Calculated properties

Q: What does r2SCAN give for MgIn₅Sn₂ (Pbam, #55)?
A: The ρλ along the worst axis is 11.2 ×10⁻¹⁶ Ω m².

Q: What does r2SCAN give for La₂RhGe₂ (C2/m, #12)?
A: The ρλ along the worst axis is 36.2 ×10⁻¹⁶ Ω m².

Task: estimate the r2SCAN+rVV10 result for ZrI3 (P63/mcm).
Answer: ρλ along the worst axis 166 ×10⁻¹⁶ Ω m²

Q: What does r2SCAN give for Yb2YSbO6 (P21/c)?
A: The ρλ along the worst axis is 423 ×10⁻¹⁶ Ω m².

Task: estimate the r2SCAN result for Ca3Al2Sn3 (Pnma).
Answer: ρλ along the worst axis 463 ×10⁻¹⁶ Ω m²

Q: What does r2SCAN give for CePdGa₃ (Cmcm, #63)?
A: The ρλ along the worst axis is 27.9 ×10⁻¹⁶ Ω m².

Task: estimate the r2SCAN result for Ba₃Ga₂GeSi (Imm2, #44).
Answer: ρλ along the worst axis 341 ×10⁻¹⁶ Ω m²

Q: What does r2SCAN give for CoPt₂S₄ (Imma, #74)?
A: The ρλ along the worst axis is 24.5 ×10⁻¹⁶ Ω m².

Task: estimate the r2SCAN+rVV10 result for SrEuTe₂ (R3̄m, #166).
Answer: ρλ along the worst axis 884 ×10⁻¹⁶ Ω m² and transport spin polarization Pt 100 %

Task: estimate the r2SCAN result for ScTiIn (Cmcm, #63).
Answer: ρλ along the worst axis 52.5 ×10⁻¹⁶ Ω m²

Task: estimate the r2SCAN result for CaNiCu2Ga4 (R-3m).
Answer: ρλ along the worst axis 119 ×10⁻¹⁶ Ω m²

Task: estimate the r2SCAN result for CaPdPtAl5 (Imm2).
Answer: ρλ along the worst axis 18.2 ×10⁻¹⁶ Ω m²

Task: estimate the r2SCAN result for ScHfCo10 (Pmmm).
Answer: ρλ along the worst axis 13.1 ×10⁻¹⁶ Ω m² and transport spin polarization Pt 58 %

Task: estimate the r2SCAN result for Ta4FeZn (P4/mcc).
Answer: ρλ along the worst axis 27.5 ×10⁻¹⁶ Ω m²

Q: What does r2SCAN give for Sc₄Ru₂In₅ (P2/m, #10)?
A: The ρλ along the worst axis is 20.3 ×10⁻¹⁶ Ω m².

Q: What does r2SCAN give for Sc3Ti (Pmm2)?
A: The ρλ along the worst axis is 78.5 ×10⁻¹⁶ Ω m².